We ran r2SCAN+rVV10 on Cl5 Cs1 Hg1 K2 (Immm, no. 71) and found that its per-atom electron population of the occupied Cl(3p) states is 5.7 and its DOS-weighted average of E − E_VBM over occupied Cl 3p states is -1.56 eV.

We ran r2SCAN+U on Ce1 Fe1 O8 P2 (P3̄, no. 147) and found that its electron density-of-states effective mass is 14 m_e, its Nc at 300 K is 1.2e+21 cm^-3, its energy offset of the next same-spin conduction band is 0.00 eV, its DOS effective mass m*_DOS (holes) is 37 m_e, its effective DOS Nv (T = 300 K) is 5.6e+21 cm^-3 and its energy offset ΔE to the next same-spin valence band is 1.68 eV.

We ran r2SCAN+rVV10 on Li1 S5 Sn2 U1 (Cmc2₁, no. 36) and found that its DOS effective mass m*_DOS (holes) is 0.74 m_e, its effective DOS Nv (T = 300 K) is 1.6e+19 cm^-3 and its energy offset ΔE to the next same-spin valence band is 0.13 eV.

We ran HSE on Au3 Ba1 Cs1 H6 (R3, no. 146) and found that its calculated Eg is 3.32 eV.

We ran r2SCAN+U on Cr2 F6 In1 (C2, no. 5) and found that its average electron effective mass is 5.90 m_e.

When TaRu2Pt (P4/mmm) is calculated with r²SCAN, the shear modulus G is 175 GPa, the tensile modulus is 440 GPa, the lateral contraction ratio ν is 0.26, the mass density is 16.3 g/cm^3, the bulk modulus (K) is 303 GPa and the universal anisotropy index A^U is 0.50.

When Ge4 Ir3 Pt1 Y2 (P4̄m2, no. 115) is calculated with r²SCAN, the plasma frequency is 3.92 eV, the root-mean-square Fermi velocity is 5.59 ×10⁵ m/s, the product of resistivity and mean free path is 18.4 ×10⁻¹⁶ Ω m², the smallest principal plasma frequency is 2.09 eV, the plasma frequency along the direction where it is highest is 4.57 eV and the figure of merit ρλ along the optimal transport axis is 13.5 ×10⁻¹⁶ Ω m².

When Al5 Au3 Mg2 (Cmc2₁, no. 36) is calculated with r²SCAN, the Au–Al nearest-neighbor distance is 2.54 Å and the Mg–Au nearest-neighbor distance is 2.72 Å.

We ran r²SCAN on Mg5Rh6Ge (Immm) and found that its Rh–Ge nearest-neighbor distance is 2.56 Å and its Mg–Rh nearest-neighbor distance is 2.63 Å.

When Nb2 Ta1 (Cmmm, no. 65) is calculated with r²SCAN, the N(EF) including spin-orbit coupling is 1.36 per eV per atom and the cohesive energy including spin-orbit coupling is 6.74 eV atom⁻¹.

When VCrFeSi (F-43m) is calculated with r²SCAN, the mean Bader atomic volume of vanadium is 9.3 Å³, the mean Bader atomic volume of chromium is 10.6 Å³, the mean Bader atomic volume of iron is 12.1 Å³ and the mean Bader atomic volume of silicon is 13.4 Å³.

When Al3 Ir1 (P4₂/mnm, no. 136) is calculated with r²SCAN, the C_abs/V of a small sphere in water (400–700 nm) is 10 μm²/μm³ and the C_abs/V of a small sphere in water (700–1350 nm) is 2.3 μm²/μm³.

When C2 Sn1 Te1 Zr4 (P6̄m2, no. 187) is calculated with r²SCAN, the per-atom electron population of the occupied Zr(4d) states is 3.0, the per-atom electron population of the occupied Sn(5s) states is 1.5, the Sn 5s-band center vs. EF (occupied states) is -7.53 eV, the per-atom electron population of the occupied Sn(5p) states is 2.8, the Sn 5p-band center vs. EF (occupied states) is -2.73 eV and the per-atom electron population of the occupied C(2p) states is 3.3.

We ran r²SCAN on Ga4 Pd1 Rh3 Sr2 (P4̄m2, no. 115) and found that its density of states at the Fermi level is 0.39 per eV per atom.

We ran r2SCAN+rVV10 on K2MnZr2Te6 (C2/m) and found that its average electron effective mass is 0.98 m_e.

We ran r²SCAN on IrPdPt (C2/m) and found that its C_abs/V of a small sphere in water (400–700 nm) is 8.2 μm²/μm³ and its C_abs/V of a small sphere in water (700–1350 nm) is 1.6 μm²/μm³.